At the PBEsol level, Pt2GeSi (Pmn21) shows a bulk modulus B0 of 181 GPa.

At the HSE06 level, SrLaAu2P2 (P-3m1) shows a bulk modulus B0 of 82 GPa.

At the MACE-MPA-0 (machine-learned potential) level, RbLiCd3O4 (Cm) shows a bulk modulus B0 of 59 GPa.

At the PBEsol level, RhSY (#216) shows a bulk modulus B0 of 118 GPa.

According to HSE06, Ba3InO (#221) has a bulk modulus B0 of 33 GPa.

At the PBEsol level, Hg2Mg3Te6Zn (#156) shows a bulk modulus B0 of 40 GPa.

According to PBEsol, CoPd7 (#225) has a bulk modulus B0 of 205 GPa.

At the SevenNet-0 (machine-learned potential) level, Nb3Al5 (Cmmm) (remark: doubtful: it relaxed to a cell whose proportions differ from the given one's by over 8%) shows a bulk modulus B0 of 145 GPa.

At the PBEsol level, Ge2Ir (#225) shows a bulk modulus B0 of 157 GPa.

According to PBEsol, Al2AsIn2NSb2 (#42) has a bulk modulus B0 of 66 GPa.

According to PBEsol, GeMoSi (#22) has a bulk modulus B0 of 195 GPa.

According to LDA, AlBiInP (#115) has a bulk modulus B0 of 57 GPa.

According to PBEsol, Ta2SiGe (Cmmm) has a bulk modulus B0 of 184 GPa.

At the PBEsol level, CoCuNi (#99) shows a bulk modulus B0 of 210 GPa.

At the LDA level, Cs3Li3Bi2 (R-3m) shows a bulk modulus B0 of 14 GPa.

At the PBEsol level, AlP3 (#166) shows a bulk modulus B0 of 80 GPa.

According to HSE06, AsTa3 (#223) has a bulk modulus B0 of 204 GPa.

According to PET-OMat-S (machine-learned potential), ordered GdP0.75Sb0.25 (#65) has a bulk modulus B0 of 71 GPa.

At the LDA level, IrPt3Si8 (#221) shows a bulk modulus B0 of 185 GPa.

At the PBEsol level, Mg2Pd3Sc (#123) shows a bulk modulus B0 of 108 GPa.

According to PBEsol, AsCZr2 (#194) has a bulk modulus B0 of 172 GPa.

At the PBEsol level, BeS3Zn2 (#160) shows a bulk modulus B0 of 83 GPa.

According to MACE-MPA-0 (machine-learned potential), HfPdIn (P63/mmc) has a bulk modulus B0 of 130 GPa.

At the PBEsol level, AsBa2KO5 (#71) shows a bulk modulus B0 of 78 GPa.

At the PET-OMat-S (machine-learned potential) level, Ti3WN2 (Imm2) shows a bulk modulus B0 of 195 GPa.

According to LDA, AgCd2GaS4 (#121) has a bulk modulus B0 of 71 GPa.

At the LDA level, ordered MgSi0.5Ge0.5As2 (#82) shows a bulk modulus B0 of 63 GPa.

At the HSE06 level, AlFeMn2 (#123) (remark: doubtful: it relaxed to a cell whose proportions differ from the given one's by over 8%) shows a bulk modulus B0 of 90 GPa.

At the PBEsol level, LaAlTe2 (Pm) shows a bulk modulus B0 of 55 GPa.

According to PET-OMat-S (machine-learned potential), Mo5V3 (#123) has a bulk modulus B0 of 227 GPa.

According to PBEsol, ordered Cs0.5Na0.5MgAs (#99) has a bulk modulus B0 of 22 GPa.

At the MACE-MPA-0 (machine-learned potential) level, AlGa3N3P (#6) shows a bulk modulus B0 of 106 GPa.